First-principles data

With DFT (r2SCAN), we obtain for TiNb5C5 (No. 12) a mean atomic volume of 11.9 Å3/atom.

Calculations on a V_Sb center in Ba4Sb6O19 (No. 197) with hybrid DFT (HSE06) yield a (−/3−) transition level above the valence band of 1.69 eV, a (−/3−) transition level below the conduction band of 1.09 eV, a (3−/5−) transition level above the valence band of 2.55 eV and a (3−/5−) transition level below the conduction band of 0.23 eV.

With DFT (r2SCAN), we obtain for the (10-10) surface of 2H-CuInO2 (No. 194) (top layer CuO2, then 2 In) a directionally averaged tensile surface stress of 1.3 N/m.

Calculations on a F_i center in KLiYF5 (No. 14) with r2SCAN with HSE06 band edges yield an unpaired electron count at charge +1 of 0.00, an unpaired electron count at charge 0 of 1 and an unpaired electron count at charge -1 of 0.00.